Simulation summary

Within r2SCAN+rVV10, BrI₂Tl₃ in Immm is found to have a heat of formation of -0.77 eV atom⁻¹.
Pt₉Sc₂Zn in P4/mmm was studied in DFT (r2SCAN), where its heat of formation equals -0.87 eV atom⁻¹.